Formula, System, Method, Remark, Ground-state C partial charge from intrinsic atomic orbitals [e]
model 3 of the polar SiO2/4H-SiC interfaces, C atom (bonded to 4 Si at 1.90 to 1.96 Å; 1.9 Å from the defect's centre; 1.2 Å into the 4H-SiC from the interface at the Si face (0001) of 4H-SiC) at a Si dangling bond (backed by three C) (charge 0; spin moment 1 μB; 0.7 Å into the 4H-SiC from the interface at the Si face (0001) of 4H-SiC) in a stack, HSE06, one small model of the interface, -1.03